According to PBEsol + transition-state theory with r2SCAN vibrations, cubic Al2Y (Fd-3m, no. 227) (ideal stoichiometry) (remark: the same calculation in r2SCAN missed its lab check on diffusion in compounds; a lower path may exist) has a Arrhenius activation energy at 300 °C of the net-transport (not tracer) diffusivity of Y of 2.57 eV, a log10 of the net-transport (not tracer) diffusivity of Y in cm²/s at 100 °C of -36.8, a log10 of the net-transport (not tracer) diffusivity of Y in cm²/s at 300 °C of -24.7 and a log10 of the net-transport (not tracer) diffusivity of Y in cm²/s at 400 °C of -21.3.